Computed values

r2SCAN gives Fe on Ga's site in CuAu-I ordered InGaAs2 (P-4m2) (an ordered alloy, in its lowest form at each charge) (remark: not checked against measurements) a relaxation volume (charge 0) of -1.8 Å³, a slope of the formation energy with tensile biaxial strain in the (001) plane (charge 0) of -1 meV/% and a slope of the formation energy with tensile strain under uniaxial stress along [100] of the tetragonal cell (charge 0) of 0 meV/%. r2SCAN ΔSCF on r2SCAN+rVV10 geometries gives a C atom (in C2H3O2, which has no bond to the surface; bonded to 3 H and C) of reacted acetic acid (split into C2H3O2 (with no bond to the surface) and H (on N)) on NH$_{2}$/H-terminated GaN(10-10) (one NH$_{2}$ on each top-layer Ga, one H on each top-layer N) (coverage = 1.01/nm2) (remark: not checked against measurements; other products may be lower) a core-level C 1s binding-energy shift (relative to C bonded to 3 H and C in gaseous AcOH) of -2.41 eV, an initial-state part of the C 1s shift (relative to C bonded to 3 H and C in gaseous AcOH) of -1.08 eV and a final-state (screening) part of the C 1s shift (relative to C bonded to 3 H and C in gaseous AcOH) of -1.33 eV. PBEsol on HSE06 geometries predicts that the C$_{\mathrm{O}}$-Mg$_{\mathrm{Zr}}$ associate in monoclinic zirconium oxide (charge -1, spin 1/2, on the O site with 3 Zr at a mean 2.09 Å, about C1 symmetry, nucleus: Zr with 6 O at 2.10 to 2.29 Å and 1 C at 2.38 Å, 2.38 Å from the atom with the most spin) (remark: this charge is never the stable one; the isotropic part is numerically unsure by about 3 MHz; the isotropic part lacks core polarization) has an isotropic ⁹¹Zr hyperfine coupling a of -45.3 MHz. PBEsol on HSE06 geometries predicts that the Ca$_{\mathrm{Al}}$-Ga$_{\mathrm{Al}}$ associate in alpha-aluminium oxide (defect charge 0, electron spin 1/2, point symmetry ~C1) has a net spin on all the Al atoms of -0.01 electrons, a net spin on all the Ca atoms of 0.01 electrons, a net spin on all the Ga atoms of 0.00 electrons and a net spin on all the O atoms of 1.00 electrons. optB88-vdW//rev-vdW-DF2 predicts that the reaction Ru(acac)2(CO)2* → Ru(acac)(CO)2* + acac* on Al-terminated RuAl(100) precovered with 1.9 CH3CH(CH2)CH3 per nm² (1.61 nm² cell, acac: acetylacetonate) (remark: the same calculation in rev-vdW-DF2 missed its lab check on clean surfaces' barriers) has an activation barrier from the adsorbed reactant of 0.14 eV. PBEsol gives the band of the O-H stretch of hydrogen-bonded OH bonded to two Hf (one mode per cell) at the reacting site before the step N-H* + SiMe3(NMe2) → N-SiMe3* + HNMe2 on aminated monoclinic HfO2(001), with 3.8 bridging NH2 and 3.8 bridging OH per nm² (1.1 nm² cell) (remark: not checked against measurements) an infrared intensity (per cell, field normal to the surface) of 1.2 km/mol. LAK on r2SCAN geometries predicts that an O atom (bonded to 2 Ga and 1 Zn; 3.17 Å from the defect) at interstitial H (charge -1; as H on metal; nearest metals Ga at 1.6 Å, Zn at 1.9 Å, Ga at 3.0 Å, Ga at 3.3 Å and Ga at 3.6 Å) in amorphous Ga-Zn-O with Ga:Zn = 2:1 (remark: such values missed their lab check; a learned potential made the glass; usually not the lowest form at this charge; includes a lasting rearrangement of the glass) has a quadrupole coupling C_Q of ¹⁷O of 4.36 MHz. B3LYP-D4/C-PCM gives the aqueous cleavage of the Si-O bond of Si(OSiH3)2(O⁻)-OSiH3 (a cluster model of SiO2 in an alkali) by HF2⁻ (with 3 extra explicit water molecules and 1 M etchant, via an associative route) (remark: this method missed its lab check; continuum solvation is poor at so high a charge) a Gibbs energy rise at 25 °C (between the two points that set ωB97M-V's barrier) of 43.6 kJ/mol. r2SCAN+rVV10 gives (La, Al) co-substituted perovskite BaTiO$_{3}$ (1 La on Ba sites and 1 Al on Ti sites per 8 formula units) (one SQS supercell relaxed to zero stress, R3m symmetry) (remark: not checked against measurements) a mean bond length of Ba of 2.815 Å, a shortest bond of Ba of 2.751 Å, an effective coordination number of Ba of 11.9, a largest displacement of Ba from its ideal site of 0.07 Å, a mean bond length of La of 2.701 Å and a shortest bond of La of 2.567 Å. r2SCAN+rVV10 gives an unsupported (100) nanosheet comprising 8 cationic layers of t-Hf$_{0.5}$Zr$_{0.5}$O$_{2}$ (P42/nmc) (indexing cell 3.6 × 3.6 × 5.2 Å, alternate-plane Hf/Zr order, adsorbate per face: 1 O as peroxide per 37 Å²) (remark: not checked against measurements; it may have no barrier to the lower form; only metastable) a change from the bulk in the spacing between cation layers 1 and 2 (counted from the face with the higher vacuum level) of -18.4 %, a change from the bulk in the spacing between cation layers 2 and 3 (counted from the face with the higher vacuum level) of 10.7 %, a change from the bulk in the spacing between cation layers 3 and 4 (counted from the face with the higher vacuum level) of -3.9 %, a change from the bulk in the spacing between cation layers 4 and 5 (counted from the face with the higher vacuum level) of 3.5 %, a change from the bulk in the spacing between cation layers 5 and 6 (counted from the face with the higher vacuum level) of -4.1 % and a change from the bulk in the spacing between cation layers 6 and 7 (counted from the face with the higher vacuum level) of 11.3 %. RPBE//r2SCAN+rVV10 predicts that the removal of one surface atom as SiF2(g) on Si(111), with one F on each top Si atom, after adsorbing 5.2 F per nm² (1.15 nm² cell) (remark: not checked against measurements; a rebuilt layer, which a real surface needn't reach; an upper bound) has a removal energy (at the easiest site found, with any ligands taken from the surface) of 1.53 eV. r2SCAN gives 4H-SiC (P63mc) with O on 2.78% of the Si sites (1.3×10²¹ cm⁻³) (periodic array of neutral dopants, site beside 4 C (hexagonal), at the undoped r2SCAN lattice, site symmetry m, no spin-orbit coupling) (remark: not checked against measurements; another form is close in energy, and other methods may prefer it) a shift on doping of the fourth-lowest level into which the valence band edge splits (minority spin) of 0.187 eV and a spectral weight of the fourth-lowest level into which the valence band edge splits (minority spin) of 35 %.